Measurements on POF3 (phase not stated) find a density of 1.7 g/cm³ (at the melting point). When POF3 (P-3m1) is calculated with r²SCAN+D4, the density is 2.41 g/cm³ and the energy above competing phases is -21 meV/atom. We ran HSE06 on F<sub>6</sub>GeK<sub>2</sub>Sn (No. 146) and found that its calculated least direct gap is 5.62 eV. We ran r2SCAN on Al<sub>3</sub>Ho<sub>2</sub>Ni (No. 166) and found that its formation energy is -0.57 eV/atom. When Cr<sub>2</sub>F<sub>6</sub>Rb (No. 5) is calculated with r2SCAN, the volume is 15.3 Å³/atom. We ran r2SCAN on Mn3Ni2Ga (Pmmm) and found that its largest atomic moment is 3.81 μB, its magnetisation is 1.54 T, its size of the spin polarisation at Fermi level is 11 % and its lead of parallel spins over the best other order is -29 meV per magnetic atom. We ran r2SCAN on Cu<sub>2</sub>Eu<sub>3</sub>NP<sub>2</sub> (No. 139) and found that its volume is 18.4 Å³/atom. We ran PBEsol on K2As4O7 (C2) and found that its density is 3.32 g/cm³. We ran r2SCAN on BaCu<sub>2</sub>O<sub>4</sub>Pb (No. 107) and found that its density is 7.36 g/cm³, its energy above competing phases is 90 meV/atom, its cohesive energy is 4.35 eV/atom and its states at Fermi level is 0.07 per eV per atom. When FeHfTe (F-43m) is calculated with PBE, the magnetic moment is 0.00 μB/atom. When Cs2GdMn(CN)6 (Fm-3m) is calculated with r2SCAN, the volume is 20.0 Å³/atom. When Cl<sub>2</sub>CuNa<sub>3</sub>Se (No. 129) is calculated with r²SCAN+rVV10, the formation energy is -1.52 eV/atom. When K2LuTe2Cl (P63/mmc) is calculated with r²SCAN+rVV10, the density is 4.60 g/cm³, the energy above competing phases is 12 meV/atom and the cohesive energy is 3.93 eV/atom. When lanthanum diiodide (No. 194) is calculated with r²SCAN+rVV10, the formation energy is -1.65 eV/atom. We ran r2SCAN on Br<sub>2</sub>CaO<sub>6</sub> (No. 43) and found that its density is 3.70 g/cm³, its energy above competing phases is 98 meV/atom and its cohesive energy is 3.11 eV/atom. We ran r2SCAN on Al<sub>2</sub>LuPt (No. 63) and found that its magnetic moment is 0.00 μB/atom. When Hg<sub>4</sub>S<sub>6</sub>Si (No. 9) is calculated with r²SCANh, the calculated band gap is 1.27 eV.